When the band of the Si-O stretch of O bonded to Hf and Si (mixed with the bend of OH bonded to Hf and Si; Si-O stretch of OH bonded to Si; the lower in wavenumber of 2 such; one mode per cell) at the reacting site before the step O-H* + (O)2HfCl2* → (O)3HfCl* + HCl (earlier: HfCl4 binds at O-H and loses Cl as HCl, then the grafted group loses Cl as HCl to another O-H) on OH-terminated amorphous SiO2 (4.1 OH nm⁻²) (slab model with a cell area of 1.5 nm²) is calculated with rev-vdW-DF2 (remark: not checked against measurements; one small patch, and a learned potential made the glass), the integrated IR absorption intensity per cell, polarised along the surface normal is 12 km/mol. When the band of the bend of OH bonded to two Hf (mixed with the antisymmetric Mo-O stretch of O bonded to Hf and Mo; the 3rd highest in wavenumber of 4 such; one mode per cell) at the reacting site before the step O-H* + O-MoO2Cl* → (O)2MoO2* + HCl (earlier: MoO2Cl2 binds at O-H and loses Cl as HCl) on hydroxylated monoclinic HfO2(-111), with 2.3 terminal OH and 2.3 bridging OH per nm² (1.3 nm² cell) is calculated with GGA-PBEsol (remark: not checked against measurements; other bonds also changed, which the equation doesn't show), the integrated IR absorption intensity per cell, polarised along the surface normal is 20 km/mol. When the band of the symmetric Ru-C stretch of CH bonded to two C and Ru (one mode per cell) at the reacting site after the step RuCp2 → C10H9Ru* + H* (RuCp2 dissociates at a C-H bond of a ring) on Ru(0001) with 0.25 ML of O in hcp hollows, (2×2) (slab model with a cell area of 1.0 nm²) is calculated with rev-vdW-DF2 (remark: not checked against measurements; the product may have lower forms), the integrated IR absorption intensity per cell, polarised along the surface normal is 1.9 km/mol. When the band of the Si-N stretch of NH2 bonded to Si (one mode per cell) at the reacting site after the step N-H* + SiMe3Cl → N-SiMe2Cl* + CH4 on β-Si3N4(0001) surface terminated with 6.0 NH2 and 6.0 NH per nm² (slab model with a cell area of 1.5 nm²) is calculated with GGA-PBEsol (remark: not checked against measurements; the product may have lower forms; rough, from few k-points), the IR intensity per cell summed over both in-plane directions is 150 km/mol. We ran r²SCAN+rVV10 on the band of the O-H stretch of OH bonded to Ga (mixed with the O-H stretch of OH bonded to In and Zr; one mode per cell) at the reacting site after the step O-ZrCl3* + H2O → O-ZrCl2(OH)* + HCl (earlier: ZrCl4 binds at O-H and loses Cl as HCl) on amorphous InGaZnO4 with 6.9 OH per nm² (1.2 nm² cell) (remark: not checked against measurements; one small patch, and a learned potential made the glass; other bonds also changed, which the equation doesn't show; the product may have lower forms) and found that its integrated IR absorption intensity per cell, polarised along the surface normal is 10 km/mol. When the band of the Si-H stretch of SiH bonded to three Si (4 modes per cell) at the reacting site after the step Si-H* + MoOCl4 → Si-MoOCl3* + HCl on 2×1-reconstructed (100) face of silicon with one hydrogen atom chemisorbed on every dimer atom (slab model with a cell area of 1.2 nm²) is calculated with GGA-PBEsol (remark: not checked against measurements; the product may have lower forms), the integrated IR absorption intensity per cell, polarised along the surface normal is 3.7 km/mol. When the band of the skeletal bend at CH bonded to two C and Co (mixed with the antisymmetric Co-C stretch of CH bonded to two C and Co; 2 modes per cell) at the reacting site after the step CoCp(CO)2 → Co(C5H5)(CO)* + CO* on pristine Mo(110) (slab model with a cell area of 1.1 nm²) is calculated with rev-vdW-DF2 (remark: not checked against measurements; the product may have lower forms), the integrated IR absorption intensity per cell, polarised along the surface normal is 0.6 km/mol. When the band of the bend of IrH bonded to 9 Ir (the higher in wavenumber of 2 such; one mode per cell) at the reacting site after the step H2O → OH* + H* (H2O dissociates at a bond to H) on pristine Ir(111) (slab model with a cell area of 1.0 nm²) is calculated with r²SCAN+rVV10 (remark: not checked against measurements; the product may have lower forms), the integrated IR absorption intensity per cell, polarised along the surface normal is 2.4 km/mol. We ran GGA-PBEsol on the band of the bend of OH bonded to two Al (the highest in wavenumber of 3 such; one mode per cell) at the reacting site before the step O-SiMe3* + AlMe3 → O-AlMe2* + SiMe4 (earlier: SiMe3(NMe2) binds at O-H and loses NMe2 as HNMe2) on hydroxylated (0001) surface of α-Al2O3 at a bridging OH coverage of 15.3 nm⁻² (slab model with a cell area of 1.4 nm²) (remark: not checked against measurements) and found that its integrated IR absorption intensity per cell, polarised along the surface normal is 70 km/mol.